First-principles data

formula  space group  case  theory  remark  ΔE_sub [eV]
ordered Zr0.5Ti0.5Si  Pmc2_1, no. 26  In_Si (next to 2 Si, 3 Ti and 4 Zr), sublattice concentration 1/16  r2SCAN meta-GGA  -  2.1
AlN  F-43m  Si substituting for N, 1 in 27  DFT (PBE)  -  8.4
ordered Sn0.5Ge0.5O  P4/nmm, no. 129  F_O (next to 4 Ge), sublattice concentration 1/16  rVV10  doubtful  0.3
Ga2AlAs3  Cm  Bi substituting for As (next to 1 Al and 3 Ga), under -1% of biaxial strain in the (001) plane, 1 in 15  AM05  doubtful: it includes the strain energy of another functional's geometry  1.3
CsKHCl  P4mm, no. 99  Br_Cl, sublattice concentration 1/8  PET-OMat-S (machine-learned potential)  -  0.5
wurtzite Si0.5Ge0.5  -  As_Ge, sublattice concentration 1/18  DFT (PBEsol)  -  0.5
rhombohedral Sb  R-3m  Sn substituting for Sb, 1 in 32  PET-MAD-S 1.6 (machine-learned potential)  -  0.0
CuBiSCl2  Cmcm, no. 63  Se_S, sublattice concentration 1/6  PBEsol+D3(BJ)  doubtful: it includes the strain energy of another functional's geometry  0.4
LiLaSb2  P4/nmm  Ca substituting for La, 1 in 8  RPBE  doubtful: it includes the strain energy of another functional's geometry  1.1
LiCdC12  P6/mmm, no. 191  In_Cd, sublattice concentration 1/4  MACE-MPA-0 (machine-learned potential)  -  0.2
PdNiGeSi  P2_1, no. 4  Pt_Ni, sublattice concentration 1/8  r2SCAN+rVV10  doubtful: it includes the strain energy of another functional's geometry  -0.2
alpha-Si3N4  -  Al_Si (site 1 of 2), sublattice concentration 1/12  rSCAN  doubtful: it includes the strain energy of another functional's geometry  1.7
Ba4Nb2O9  P6_3/m, no. 176  La_Ba (site 3 of 3), sublattice concentration 1/8  DFT (PBEsol)  doubtful  -0.6
ordered MgS0.25Se0.75  Pm, no. 6  Sb_S, sublattice concentration 1/4  DFT (PBEsol)  -  3.8
GaAl3N4  Pmc21  Sc substituting for Al (site 1 of 3), 1 in 12  DFT (PBE)  -  0.1
ordered Hf0.25Zr0.75N  Pm-3m, no. 221  Nb_Hf, sublattice concentration 1/4  PET-OMat-S (machine-learned potential)  -  1.5
ordered W0.25Mo0.75S2  Pmm2, no. 25  Sb_Mo (site 3 of 3), sublattice concentration 1/6  PET-OMat-S (machine-learned potential)  doubtful: it includes the strain energy of another functional's geometry  5.5
Sc2InN3  P-3m1  C substituting for N (next to 3 In and 3 Sc), 1 in 12  r2SCAN meta-GGA  doubtful: it includes the strain energy of another functional's geometry  3.7
Ga4AsN3  P-43m, no. 215  Pb_Ga, sublattice concentration 1/16  DFT (PBEsol)  -  2.2
TaSnS2  P6_3/mmc, no. 194  Se_S, sublattice concentration 1/16  SevenNet-l3i5 (machine-learned potential)  -  0.5
TlCl  Cmcm, no. 63  Br_Cl, sublattice concentration 1/12  DFT-LDA  doubtful: it includes the strain energy of another functional's geometry  0.1
ordered Sn0.1Si0.4Ge0.5  I-4m2, no. 119  B_Si (site 1 of 2), sublattice concentration 1/12  r2SCAN meta-GGA  -  0.9
ordered In0.75Ga0.25P0.5As0.5  P-4m2, no. 115  Ge_Ga, sublattice concentration 1/4  MACE-MPA-0 (machine-learned potential)  -  1.1
MnFe6Co  P4/mmm, no. 123  Ir_Co, sublattice concentration 1/4  AM05  doubtful: it includes the strain energy of another functional's geometry  0.2